Simulation summary

Na2CuAg3Cl6 in C2 was studied in PBEsol, where its mean nearest-neighbour (NN) distance of copper for a coordination number of 4 equals 2.294 Å and its mean nearest-neighbour (NN) distance of sodium for a coordination number of 4 equals 2.667 Å.

Within r2SCAN, monoclinic Cu2CdSnSTe3 in #8 is found to have a mean nearest-neighbour (NN) distance of copper for a coordination number of 4 of 2.524 Å.